First-principles data

| Crystal | System | Functional | Remark | Result |
|---|---|---|---|---|
| the reaction Ti(Cp)* → Ti* + (Cp)* on Si-terminated TiSi(210) (axes b < c < a) | - | harmonic transition-state theory on optB88-vdW//rev-vdW-DF2 | the same calculation in rev-vdW-DF2 missed its lab check on barriers; DFT didn't follow the whole path | log10(kf/s⁻¹) at 200 °C -6.1; log10(kf/s⁻¹) at 300 °C -2.8; log10(kf/s⁻¹) at 400 °C -0.4; log10 of the reverse rate coefficient in s⁻¹ per surface site at 300 °C, for unit coverages of the reacting species 10.3 |
| Mo(c-CCHCHCHCHCH)* → Mo* + c-CCHCHCHCHCH* on Mo(321) | - | harmonic transition-state theory on RPBE//rev-vdW-DF2 | the barrier may be far too high, as the path may not begin at the reactant's lowest pose | log10(kf/s⁻¹) at 200 °C -3.2; log10(kf/s⁻¹) at 300 °C -0.5; log10(kf/s⁻¹) at 400 °C 1.5; log10 of the reverse rate coefficient in s⁻¹ per surface site at 300 °C, for unit coverages of the reacting species 2.5 |
| elementary step *Ti(NH3)F4 → *Ti(NH2)(HF)F3 on the N/Ti-terminated (100) surface of TiN | - | harmonic transition-state theory on rev-vdW-DF2 | this method missed its lab check on barriers | log10(kf/s⁻¹) at 200 °C -2.6; log10(kf/s⁻¹) at 300 °C 0.0; log10(kf/s⁻¹) at 400 °C 1.9; log10 of the reverse rate coefficient in s⁻¹ at 300 °C 11.8 |
| elementary step CHNH* + * → HCN* + H* on Ir(111) | - | harmonic transition-state theory on RPBE//rev-vdW-DF2 | - | log10(kf/s⁻¹) at 200 °C -0.4; log10(kf/s⁻¹) at 300 °C 1.9; log10(kf/s⁻¹) at 400 °C 3.6; log10 of the reverse rate coefficient in s⁻¹ per surface site at 300 °C, for unit coverages of the reacting species 5.3 |
| reaction Ni(CH2CHCH2)(Cp)* → Ni(cyclo[CCHCHCHCH])(CH2CHCH2)* + H* on Al/Ni-terminated NiAl(110) precovered with 2.1 CH2CHCH2 per nm² | slab cell with a surface area of 0.94 nm² | harmonic transition-state theory on rev-vdW-DF2 | this method missed its lab check on clean surfaces' barriers; may be too fast, as any rise to the separated fragments isn't counted | log10(kf/s⁻¹) at 200 °C 1.7; log10(kf/s⁻¹) at 300 °C 3.7; log10(kf/s⁻¹) at 400 °C 5.0; base-10 logarithm of the reaction probability per incident gas molecule at 300 °C, if not blocked by the layer -7.8 |
| cyclo[C(C(C)(CH3))CHCHC(CH3)CHCH]* + O* → cyclo[C(C(C)(CH3))CHCHC(CH2)CHCH]* + OH* on Ru(0001) | - | harmonic transition-state theory on optB88-vdW//rev-vdW-DF2 | the same calculation in rev-vdW-DF2 missed its lab check on barriers | log10 of the forward rate constant in s⁻¹ at 200 °C, per site at unit coverages -3.7; log10 of the forward rate constant in s⁻¹ at 300 °C, per site at unit coverages -0.8; log10 of the forward rate constant in s⁻¹ at 400 °C, per site at unit coverages 1.3; log10 of the reverse rate coefficient in s⁻¹ per surface site at 300 °C, for unit coverages of the reacting species 3.2 |
| O atom transfer from adsorbed CO2 to the Si-terminated CoSi2(111) surface, leaving CO* | - | harmonic transition-state theory on rev-vdW-DF2 | this method missed its lab check on barriers; the barrier may be too low, as DFT didn't follow the whole path | log10(kf/s⁻¹) at 200 °C 5.5; log10(kf/s⁻¹) at 300 °C 7.0; log10(kf/s⁻¹) at 400 °C 8.1; log10 of the reverse rate coefficient in s⁻¹ per surface site at 300 °C, for unit coverages of the reacting species 3.9; log10 of the reaction probability per gas-surface collision at 300 °C -4.0 |
| the reaction Rh(CH2CHCHCH2)* → Rh(CH2CHCHCH)* + H* on Rh(111) | - | harmonic transition-state theory on RPBE//rev-vdW-DF2 | - | log10(kf/s⁻¹) at 200 °C 7.4; log10(kf/s⁻¹) at 300 °C 8.3; log10(kf/s⁻¹) at 400 °C 8.9; log10 of the reverse rate coefficient in s⁻¹ per surface site at 300 °C, for unit coverages of the reacting species 8.8 |
| reaction Ir(EtCp)(cod)* → Ir(EtCp)* + cod* on Si-terminated IrSi(011) (axes b < a < c) | cod: 1,5-cyclooctadiene | harmonic transition-state theory on optB88-vdW//rev-vdW-DF2 | the same calculation in rev-vdW-DF2 missed its lab check on barriers; the path may rise further; the barrier may be far too high, as the path may not begin at the reactant's lowest pose; only an estimate, as no saddle converged | log10(kf/s⁻¹) at 200 °C 4.0; log10(kf/s⁻¹) at 300 °C 5.4; log10(kf/s⁻¹) at 400 °C 6.4; log10 of the reverse rate coefficient in s⁻¹ per surface site at 300 °C, for unit coverages of the reacting species -9.1; log10 of the reaction probability per gas-surface collision at 300 °C -0.7 |
| cleavage of CH2CCHCHCHCHCC* into CH2CCHCH* and CHCHCC* on PtSi(011) terminated by Si (axis convention b < a < c) | - | harmonic transition-state theory on r2SCAN+rVV10//rev-vdW-DF2 | the same calculation in rev-vdW-DF2 missed its lab check on barriers; a much lower path may exist | log10(kf/s⁻¹) at 200 °C -9.0; log10(kf/s⁻¹) at 300 °C -5.3; log10(kf/s⁻¹) at 400 °C -2.7; log10 of the reverse rate coefficient in s⁻¹ per surface site at 300 °C, for unit coverages of the reacting species -9.1 |
| reaction AlCpI2* → AlCpI* + I* on Al/Sc-terminated Al3Sc(111) | - | harmonic transition-state theory on rev-vdW-DF2 | this method missed its lab check on barriers | log10(kf/s⁻¹) at 200 °C 11.5; log10(kf/s⁻¹) at 300 °C 11.7; log10(kf/s⁻¹) at 400 °C 11.8; log10 of the reverse rate coefficient in s⁻¹ per surface site at 300 °C, for unit coverages of the reacting species 10.3; log10 of the reaction probability per gas-surface collision at 300 °C 0.0 |
| CH3CH* dissociation to CH2CH* + H* over the hexagonal MoSi2(10-11) surface with Si termination | - | harmonic transition-state theory on optB88-vdW//rev-vdW-DF2 | the same calculation in rev-vdW-DF2 missed its lab check on barriers | log10(kf/s⁻¹) at 200 °C 4.2; log10(kf/s⁻¹) at 300 °C 5.7; log10(kf/s⁻¹) at 400 °C 6.7; log10 of the reverse rate coefficient in s⁻¹ per surface site at 300 °C, for unit coverages of the reacting species 5.9 |